Computed values

* KHTe2O6F2 [P1]: r2SCAN+rVV10 magnetic moment per atom 0.00 μ_B/atom
* ZnCdSi<sub>2</sub>As<sub>4</sub> [I-4]: r2SCAN meta-GGA magnetic moment per atom 0.00 μ_B/atom
* Zr<sub>5</sub>Sc<sub>8</sub>YKCsN<sub>16</sub> [P2/m]: r2SCAN meta-GGA magnetic moment per atom 0.00 μ_B/atom
* NiBO3 [Cmcm]: r2SCAN meta-GGA magnetic moment per atom 0.20 μ_B/atom
* In<sub>7</sub>Au<sub>8</sub>PbSe<sub>16</sub> [P-4]: HSEsol magnetic moment per atom 0.00 μ_B/atom
* HfY<sub>2</sub>N<sub>2</sub>Se<sub>2</sub> [I4<sub>1</sub>/acd]: r2SCAN meta-GGA magnetic moment per atom 0.00 μ_B/atom
* Y<sub>3</sub>O<sub>4</sub>F [R-3m]: r2SCAN meta-GGA magnetic moment per atom 0.00 μ_B/atom
* Hf<sub>15</sub>Y<sub>12</sub>N<sub>28</sub> [R3m]: r2SCAN meta-GGA magnetic moment per atom 0.00 μ_B/atom